Calculated properties

We ran r2SCAN+rVV10 on an antiparallel bilayer of MgBr2 on HfSe2 with its upper layer shifted 5/12 of the cell's long diagonal from AbC CbA stacking (ABC notation read from the bottom, anion planes capitalized, common strained lattice, AbC AcB reached at 1/3) (remark: not checked against measurements) and found that its total energy relative to the AbC AcB stacking is 7.79 meV per unit cell, its interlayer distance between facing atomic planes is 3.314 Å and its electrostatic potential difference (vacuum above minus vacuum below) is 104.2 mV.